Calculated properties

Formula	Symmetry	Case	Method	Remark	Result
In4BAs2PSb2	Cm	(001) in-plane biaxial strain of -1.6%	r2SCAN	-	cell length a 13.82 Å; b-axis lattice constant 4.136 Å; lattice constant c 10.36 Å; volumetric mass density 5.652 g cm⁻³; mean distance to the closest neighbouring atom 2.426 Å; minimum first-shell distance around In 2.535 Å
alpha-Ti	P63/mmc	+2.4% biaxial strain in the (10-10) plane, other dimensions held	HSE06	-	density of electronic states g(E) within roughly 0.2 eV on either side of the Fermi level 0.607 states/eV per atom; mean Fermi speed 3.977 10⁵ m/s; strain energy per atom 17.78 meV atom⁻¹; mean in-plane stress σ_∥ (positive = tensile) 6.600 GPa
Ga2Sc6O	Fm-3m	-	TM	doubtful: it includes the strain energy of another functional's geometry	E_form -1.01 eV/atom
Hg3BeS4	P-43m	-	TM	-	volume 22.3 Å³/atom
MgPtV6	Pm-3	-	MACE-MPA-0 (machine-learned potential)	-	polycrystalline shear modulus in the Voigt-Reuss-Hill approximation 45.37 GPa; Young's modulus (Voigt–Reuss–Hill average) 122.7 GPa; single-crystal elastic constant C11 211.5 GPa; single-crystal elastic constant C12 101.3 GPa; single-crystal elastic constant C44 39.83 GPa; ν (Hill average) 0.352
PbGeSi4	P3m1	-	PET-OMAD-S (machine-learned potential)	-	single-crystal elastic constant C44 26.11 GPa; ν (Hill average) 0.292; polycrystalline longitudinal elastic wave velocity v_l 4.836 km/s; transverse wave speed c_T in a polycrystalline solid 2.623 km/s; Debye characteristic temperature from elastic data 305.3 K
ZnZrNi2	P4/mmm	-	PBEsol	-	softest optical mode frequency at q = 0 (negative if unstable) 132.0 cm⁻¹
Cs2Mg2PBi	P4mm	-	r2SCAN	-	volumetric mass density 4.570 g cm⁻³; mean distance to the closest neighbouring atom 3.099 Å; cell length a 4.759 Å; lattice constant c 8.893 Å; mean first-shell distance at the Cs site 3.957 Å